HSE06 ΔSCF on r2SCAN+rVV10 geometries gives an O atom (in CO2; bonded to C, and to Si of the surface) of reacted CO2 (turned into C2H3O2 (with CH3 from the slab, on Si)) on amorphous SiO2 with 4.1 Si-CH3 per nm² (coverage 0.69 per nm²) (remark: its lab check passed, but had no case like this; one small patch, and a learned potential made the glass; other products may be lower) a core-level O 1s binding energy (from the vacuum level of the adsorbate-free surface, calibrated to one measured line) of 537.91 eV and a core-level O 1s binding-energy shift (relative to the substrate's own line) of 0.64 eV.